DFT results

Task: estimate the a collision-limit estimate on ωB97M(2)//PBE0-D3(BJ) result for the gas-phase reaction LaCl3(CO) → LaCl3 + CO (remark: not checked against measurements).
Answer: log10 of the upper-bound first-order rate constant (s⁻¹) in the high-pressure limit at 200 °C 11.8 and log10 of the upper-bound first-order rate constant (s⁻¹) in the high-pressure limit at 300 °C 12.7

Q: What does rev-vdW-DF2 give for WCl surface species on an WSi2(112) slab (tetragonal, Si-terminated)?
A: The sum of net atomic Bader charges over the adsorbate is -0.04 e, the work function change upon adsorption at one adsorbate per 1.24 nm² is 0.19 eV and the wavenumber of the stiffest harmonic adsorbate mode is 369 cm^-1.

Q: What does optB88-vdW//rev-vdW-DF2 give for the reaction Sc(C2H5)Br2* + H* → ScBr2* + C2H6* on Al/Sc-terminated Al3Sc(111) (remark: this method puts whole depositions too far uphill)?
A: The energy of reaction with all species adsorbed separately is 0.05 eV.

Q: What does r²SCAN on HSE06 geometries give for a nitrogen interstitial (N_i) in ZnO (charge +2, spin 1/2, about Cs symmetry, nucleus: N with 2 O at 1.33 to 1.36 Å and 1 Zn at 1.97 Å, part of the defect and with the most spin) (remark: this charge is never the stable one)?
A: The e²Qq/h (¹⁴N) is 5.10 MHz and the Voronoi spin population of the atom is 0.644 electrons.

Task: estimate the HSE06 on r²SCAN geometries result for interstitial H at the 30° Shockley partial in Si [Fd-3m] (Burgers vector 1/6⟨112⟩, line along ⟨110⟩, glide plane (111), core structure: glide set, with its core atoms paired along the line, one defect per 15.4 Å of line) (remark: the same calculation in r2SCAN missed its lab check).
Answer: defect–dislocation binding energy for q = +1, positive for attraction 0.58 eV and defect–dislocation binding energy for q = -1, positive for attraction 0.64 eV

Q: What does ωB97M-V//ωB97X-D3(BJ) give for gaseous Ta(NEt)I3 (name: (ethylimido)triiodotantalum) (remark: not checked against measurements)?
A: The IP_vert is 9.12 eV, the adiabatic ionization energy is 8.91 eV and the electron affinity (adiabatic) is 1.84 eV.

Q: What does r²SCAN on r²SCAN+rVV10 geometries give for intact adsorbed BF3 on pristine α-Al2O3(0001) (θ = 0.73 nm⁻²) (remark: partly dissociated, with a bond stretched by over 18%)?
A: The ΔE_vac (adsorbate-covered minus adsorbate-free surface) is 0.49 eV.

Q: What does HSE06 on r²SCAN geometries give for an In atom (bonded to 5 O; 2.93 Å from the defect) at interstitial H (charge -1; as H on metal; nearest metals In at 1.8 Å, Zn at 1.8 Å, Ga at 2.8 Å, In at 2.9 Å and Zn at 3.0 Å) in a-InGaZnO (In:Ga:Zn = 4:2:3) (remark: such values missed their lab check, which had only other elements; a learned potential made the glass; usually not the lowest form at this charge)?
A: The quadrupole coupling constant C_Q of ¹¹⁵In is -323 MHz.

Q: What does LAK on r²SCAN geometries give for an O atom (neighbours Zn at 2.09 Å (which has 4 O), In at 2.28 Å (6 O), In at 2.30 Å (6 O), In at 2.40 Å (5 O), In at 2.46 Å (5 O); H at 2.10 Å; 2.1 Å from the defect) with the most spin in its sphere at interstitial H (charge 0; as H on metal; nearest metals Zn at 1.8 Å, In at 2.2 Å, In at 3.0 Å, Zn at 3.1 Å and Zn at 3.3 Å) in amorphous InGaZnO4 with a low mass density of 5.53 g cm⁻³ (remark: a learned potential made the glass; the structure isn't a minimum in HSE06; this form is never the stable one in HSE06)?
A: The s-projected atomic spin population (PAW sphere) is 0.011 electrons and the np↑ − np↓ within the atomic PAW sphere is 0.268 electrons.

Q: What does ωB97X-D3(BJ) give for gaseous Mo(allyl)(CO)2⁻ (singlet, anion of: (allyl)dicarbonylmolybdenum)?
A: The zero point energy (ZPE) is 2.320 eV.

Q: What does r2SCAN give for an O atom (bonded to 3 In and 1 Zn; 3.77 Å from the defect) at an O vacancy (charge +2; the missing O was bonded to 4 In; nearest metals In at 2.0 Å, In at 2.3 Å, In at 2.4 Å, In at 2.4 Å and Ga at 3.3 Å) in a-InGaZnO (In:Ga:Zn = 3:1:2) (remark: such values missed their lab check; a learned potential made the glass; includes a lasting rearrangement of the glass)?
A: The ¹⁷O quadrupolar coupling constant C_Q is -2.27 MHz and the quadrupole asymmetry parameter η is 0.70.

Task: estimate the r2SCAN result for one added water molecule (whole or as two hydroxyls) in amorphous In-Zn oxide (In:Zn = 1:5) (mean over sites beside voids, Fermi level at the conduction band minimum, against water vapour) (remark: a learned potential made the glass; not checked against measurements, and a related check on crystals missed; without dispersion).
Answer: formation energy (charge 0, as two hydroxyls) -1.22 eV and formation energy (charge 0, as a whole molecule) -0.30 eV

Task: estimate the r2SCAN result for a Ga atom (bonded to 5 O; 3.27 Å from the defect) at interstitial H (charge -1; as H on metal; nearest metals Ga at 1.6 Å, Ga at 2.6 Å, Ga at 3.1 Å, Ga at 3.2 Å and Ga at 3.3 Å) in In-Ga-O in the amorphous phase (In:Ga at. ratio 1:5) (remark: such values missed their lab check; a learned potential made the glass; usually not the lowest form at this charge).
Answer: ⁷¹Ga C_Q 16.9 MHz and quadrupole asymmetry parameter η 0.33

Task: estimate the RPBE//rev-vdW-DF2 result for the surface reaction CCHCC_ads → CHC_ads + C2_ads over Mo(110) (remark: not checked against measurements).
Answer: energy of reaction with all species adsorbed separately -1.01 eV

Q: What does HSE06 give for TaReSi [P-62m] (r2SCAN structure)?
A: The specific Sharvin conductance, (0001) plane is 0.500 ×10¹⁵ S/m², the specific Sharvin conductance, (10-10) plane is 0.347 ×10¹⁵ S/m², the specific Sharvin conductance, (11-20) plane is 0.352 ×10¹⁵ S/m² and the specific Sharvin conductance, (10-11) plane is 0.495 ×10¹⁵ S/m².

Task: estimate the r2SCAN result for a nickel atom occupying a copper lattice site (Ni_Cu) in khatyrkite (CuAl2) (remark: not checked against measurements).
Answer: minimum principal component of the elastic dipole tensor (positive = expansive) -2.4 eV, intermediate eigenvalue of the elastic dipole tensor (positive for lattice expansion) -1.8 eV and largest principal value of the elastic dipole tensor (positive for lattice expansion) -1.8 eV

Task: estimate the PBEsol result for interstitial O in a stack of orthorhombic Hf0.5Zr0.5O2 between TiN(111) electrodes (in the electrode, 2.6 Å from interface 1, 6.3×10¹³ cm⁻²) (remark: one site in one model; only metastable here; not checked against measurements).
Answer: defect formation energy at the electrode Fermi level, referenced to O2 molecules 1.10 eV

Task: estimate the optB88-vdW//rev-vdW-DF2 result for Co(CH3N(CH2)CH2CH2N(CH3)CH3)Cl2 adsorbed on Co/Si-terminated CoSi(100) (remark: the same calculation in rev-vdW-DF2 missed its lab check).
Answer: formation energy relative to Co(s), CH4(g), NH3(g), HCl(g) and H2(g) 1.89 eV

Task: estimate the transition-state theory on r²SCAN+rVV10 result for the reaction Ru(dmbd)(CO)3 → Ru(dmbd)(CO)2* + CO (Ru(dmbd)(CO)3 = tricarbonyl(2,3-dimethylbutadiene)ruthenium) on amorphous TiO2 with 4.1 OH per nm² (1.46 nm² cell, gas at 10 Pa) (remark: not checked against measurements; one patch of a glass that a learned potential made; with estimated vibrations).
Answer: Arrhenius activation energy of the gaseous product's desorption step, 250 °C 0.26 eV, log10 of the pre-exponential of the product desorption step in s⁻¹ at 250 °C 13.4 and decadic logarithm of the rate constant for release of the gaseous product from the surface in s⁻¹ at 250 °C 10.8

Task: estimate the optB88-vdW//rev-vdW-DF2 result for N atom transfer from adsorbed CH3N to the Si-terminated Mo3Si(110) surface, leaving CH3* (remark: the same calculation in rev-vdW-DF2 missed its lab check).
Answer: Ea from the adsorbed reactant 1.80 eV

Q: What does ωB97M-V//ωB97X-D3(BJ) give for gaseous TeMe (name: methyltellurium) (remark: not checked against measurements)?
A: The IP_vert is 8.36 eV, the adiabatic ionization energy is 8.37 eV, the vertical electron affinity (VEA) is 1.60 eV, the electron affinity (adiabatic) is 1.62 eV and the VDE of the anion is 1.65 eV.

Q: What does r2SCAN give for a Zn atom (neighbours O at 1.87, 2.06, 2.20 and 2.20 Å; H at 1.90 Å; nearest metal Ga at 2.85 Å; 1.9 Å from the defect) at an O vacancy holding two H (charge 0; as two H on metals; the missing O was bonded to 2 In and 2 Zn; nearest metals Zn at 2.0 Å, In at 2.1 Å, In at 2.2 Å, Zn at 2.5 Å and Zn at 3.4 Å) in a-InGaZnO (In:Ga:Zn = 2:1:1) (remark: such values missed their lab check; a learned potential made the glass)?
A: The C_Q(⁶⁷Zn) is -31.7 MHz and the quadrupole asymmetry parameter η is 0.86.

Q: What does PBEsol ΔSCF on HSE06 geometries give for a Si atom (bonded to 3 O at 1.62 to 1.64 Å and 1 Si at 2.57 Å; 1.3 Å from the defect's centre; 1.2 Å into the amorphous SiO2 from the interface) at an O vacancy (charge 0; 0.5 Å into the amorphous SiO2 from the interface) in a stack of SiO2 on Si(001) (remark: atoms' shifts narrowly missed their lab check; one small model of the interface; the frozen core made Si's shifts 12% too large in test molecules; includes this model's interface dipole)?
A: The Si 2p CLS vs. the average BE inside defect-free Si is 2.57 eV, the initial-state contribution to the Si 2p core-level shift relative to the mean line position inside the defect-free Si is 1.52 eV and the total minus initial-state Si 2p binding energy shift, both relative to the interior average of the defect-free Si is 1.05 eV.

Task: estimate the HSE06 result for a vacancy of Si in β-Si3N4 [P63/m] (net spin 2 μB at charge 0 and 1 μB at charge -1) (remark: a real capture probably passes through an excited state; from an extrapolated curve; such barriers missed their lab check, and real ones can be far lower).
Answer: classical hole trapping barrier from configuration-coordinate potential energy curves, defect charge -1 before capture 0.07 eV

Task: estimate the r²SCAN on HSE06 geometries result for a zirconium–oxygen divacancy (Vac_Zr–Vac_O) in m-ZrO2 (charge -1, spin 1/2, on the O site with 3 Zr at a mean 2.09 Å, about C1 symmetry, nucleus: O with 2 Zr at 2.15 to 2.22 Å, with the most spin) (remark: this charge is never the stable one; in a test radical the isotropic part was over 25% off the all-electron value).
Answer: Fermi contact hyperfine coupling a_iso of ¹⁷O -94.1 MHz and b(¹⁷O) in A∥ = a + 2b -124 MHz

Task: estimate the optB88-vdW//rev-vdW-DF2 result for scission of chemisorbed CH3OH into adsorbed CH3O and adsorbed H on CsCl-type RuSi(110) with Ru/Si termination (remark: the same calculation in rev-vdW-DF2 missed its lab check).
Answer: Ea from the adsorbed reactant 0.64 eV and apparent activation barrier, referenced to the gas-phase reactant 0.04 eV

Task: estimate the PBE0-D3(BJ)/SMD//B3LYP-D4 result for the aqueous oxidation of the Si-H bond of Si(OH)3-H by H2O2 (3 further explicit waters, etchant at 1 mol/L, multistep oxidation) (remark: this method missed its lab check).
Answer: activation free energy at 25 °C (largest rise from the reactants or any earlier minimum) 104.2 kJ/mol and log10 of the Eyring rate constant per bond (s⁻¹) at 25 °C and 1 M etchant -5.5

Task: estimate the r²SCAN with HSE06 band edges result for a silicon interstitial (Si_i) in GaP (at the chemical-potential limit giving the lowest formation energy, Δμ(Si) = 0 eV (elemental reference)) (remark: a lower state may be missing; not checked against measurements).
Answer: formation energy E_f of the defect with charge +2 for a Fermi level at the top of the valence band 2.48 eV, formation energy E_f of the defect with charge +1 for a Fermi level at the top of the valence band 3.84 eV and formation energy (EF = Eg/2) 4.74 eV

Q: What does CCSD(T)//ωB97X-D3(BJ) give for the gas-phase dissociative ionization e⁻ + HfCl2(NMe2) → HfCl2⁺ + NMe2 + 2 e⁻ (remark: not checked against measurements)?
A: The minimum energy thermochemically required for the reaction at 0 K is 11.72 eV.

Q: What does RPBE + Boltzmann transport give for hcp Zn?
A: The electron mean free path λ along a at 295 K, from the ρλ product and the phonon-limited resistivity is 13.6 nm, the λc at 295 K, electron mean free path from (ρλ)_c/ρph,c is 8.72 nm, the a-axis electron mean free path at 295 K (current-weighted average) is 13.5 nm and the current-weighted electron MFP along c at 295 K is 10.6 nm.

Q: What does r2SCAN give for an In atom (bonded to 6 O; 3.76 Å from the defect) at an O vacancy holding one H (charge -1; as H on metal; the missing O was bonded to 3 In and 1 Zn; nearest metals In at 1.7 Å, In at 2.3 Å, In at 2.5 Å, In at 2.5 Å and Zn at 3.5 Å) in In-Zn-O in the amorphous phase (In:Zn at. ratio 1:1) (remark: not checked against measurements; a learned potential made the glass; it may ionize in a larger cell; metals trap two of the electrons, and in HSE06 such forms are almost never as stable as charge +1; without the cell's charged background, about 0.2 eV higher per unit of positive charge; with the core hole its sign may differ)?
A: The initial-state In 1s core-level binding energy shift relative to the In average in the defect-free film is -0.14 eV and the ΔEB(In 1s, initial state) with respect to the same site in the defect-free cell is -0.01 eV.

Q: What does PBEsol ΔSCF on r²SCAN+rVV10 geometries give for a Xe atom (no bond to the surface) of reacted XeF2 (split into Xe (with no bond to the surface), F (on Si) and F (on Ge)) on Si0.5Ge0.5(100)-(2×1):H with one H per dimer atom (θ = 0.82 nm⁻²) (remark: not checked against measurements; one random arrangement of the alloy; other products may be lower)?
A: The Xe 3d5/2 XPS peak shift in binding energy, referenced to Xe with 2 bonded F neighbours in XeF2 vapour is -4.45 eV.